First-principles data

In8FeLa2 (space group P4/mmm, no. 123), Ni incorporated on the Fe sublattice (Ni_Fe), substituted fraction x = 1/4 by r2SCAN+rVV10 (remark: not the ground state; doubtful) => net spin moment of the cell 7.264 μB
NiO (space group R-3m, no. 166), Sc incorporated on the Ni sublattice (Sc_Ni), substituted fraction x = 1/14 by DFT (PBEsol) (remark: doubtful: the moment doesn't fit the electron count, so bands are partly filled on this k-mesh) => net spin moment of the cell 1.781 μB, largest spin moment on one atom 1.291 μB
Ru2NbTa3 (space group Amm2, no. 38) by HSE06 hybrid DFT (remark: doubtful: the average over energy may be far from the value at the Fermi level itself, and can even change the other way) => density of states within about 0.4 eV of the Fermi level 0.595 states/eV per atom
SnIn2Ni6Sb (space group P2, no. 3) by r2SCAN meta-GGA => density of states within about 0.4 eV of the Fermi level 0.585 states/eV per atom
Au2YMg (space group P63/mmc, no. 194), (10-10) facet, 12.0 Å thick by r2SCAN meta-GGA (remark: doubtful) => density of states within about 0.2 eV of the Fermi level 0.525 states/eV per atom
Ag2CdGeS4 (space group Pmn21), Fe substituting for Ag, 1 in 8 by TM => net spin moment of the cell 3.074 μB, largest spin moment on one atom 2.759 μB
M-type TaGdO4, Se incorporated on the Ta sublattice (Se_Ta), substituted fraction x = 1/4 by DFT (PBEsol) => substitution energy 8.64 eV
Ga2NiV (space group P4/mmm, no. 123) by MACE-MPA-0 (machine-learned potential) => elastic constant C44 76.72 GPa, Poisson's ratio (Hill average) 0.323, longitudinal speed of sound in a polycrystal 5.053 km/s, transverse speed of sound in a polycrystal 2.583 km/s, elastic Debye temperature 363.8 K
SnNbHf (space group I4/mmm, no. 139) by r2SCAN meta-GGA => formation energy -0.35 eV per atom
Sn3Ge2C3 (space group R3m) by revTPSS => formation energy 0.68 eV per atom
Zn5Pt6Mn (space group Cmmm, no. 65), (010) facet, 18.1 Å thick by DFT (PBEsol) (remark: not the ground state) => mean distance to the nearest neighbour 2.632 Å, distance between the film's outermost nuclei 16.25 Å, shortest distance between two atoms 2.572 Å
YTa3N6 (space group P21/m) by MACE-MPA-0 (machine-learned potential) => formation energy -1.21 eV per atom
Cd5S3Se2 (space group C2, no. 5), In incorporated on the Cd sublattice (In_Cd) (site 1 of 3), substituted fraction x = 1/15 by HSE06 hybrid DFT => computed widest gap near the Fermi level 1.627 eV, computed gap between filled and empty levels 0.000 eV
CuAuV4C2 (space group P-6m2, no. 187), Zn incorporated on the Cu sublattice (Zn_Cu), substituted fraction x = 1/4 by r2SCAN meta-GGA => density of states within about 0.4 eV of the Fermi level 0.639 states/eV per atom
Cu2ZnSiS4 (space group Pmn21), Re substituting for Si, 1 in 4 by HSE06 hybrid DFT => substitution energy 2.93 eV
Sc4AlSeS2 (space group P2/m) by DFT (PBEsol) => density of states within about 0.4 eV of the Fermi level 0.457 states/eV per atom
Al4GaB3N8 (space group Cm, no. 8), neutral Al monovacancy (V_Al) (site 4 of 4), 32 atoms per supercell by PBEsol+D3(BJ) (remark: doubtful: the moment doesn't fit the electron count, so bands are partly filled on this k-mesh) => computed widest gap near the Fermi level 3.338 eV, computed gap between filled and empty levels 0.000 eV
Cs4RhO4 (space group I4/m), (100) surface, 8.6 Å film by HSE06 hybrid DFT (remark: not the ground state) => electron affinity 1.02 eV
Ag2CdSnSe4 (space group I-42m) by r2SCAN meta-GGA => lattice constant a 6.007 Å, lattice constant c 12.43 Å
In5Pt (space group I4/mcm, no. 140) by PET-MAD-S 1.6 (machine-learned potential) => shear modulus (Hill average) 20.53 GPa, Young's modulus (Hill average) 55.66 GPa, elastic constant C11 94.79 GPa, elastic constant C12 30.05 GPa, elastic constant C13 57.95 GPa, elastic constant C33 118.1 GPa
PdTiGe (space group P-6m2, no. 187), neutral Ti on the Pd site (Ti_Pd), 36 atoms per supercell by optPBE-vdW => density of states within about 0.4 eV of the Fermi level 0.719 states/eV per atom
Zn2TiHf7Ge2C4 (space group Aem2, no. 39), pair in the far arrangement by r2SCAN meta-GGA => density of states within about 0.4 eV of the Fermi level 0.403 states/eV per atom, interaction energy of the pair (negative for attraction) 0.056 eV
Cu3AsS4 (space group P-43m) by r2SCAN meta-GGA => density of states within about 0.4 eV of the Fermi level 0.348 states/eV per atom
BeCd2SeTe2 (space group I-4m2), (100) surface, 10.6 Å film by HSE06 hybrid DFT => mean distance to the nearest neighbour 2.532 Å, distance between the film's outermost nuclei 9.106 Å, shortest distance between two atoms 2.383 Å